Formula & Space group & Functional & mh* (harmonic average over directions) [m₀] \\
\hline
Sb6Se2Te7 & C2/m & r2SCAN+D3(BJ) & 0.113 \\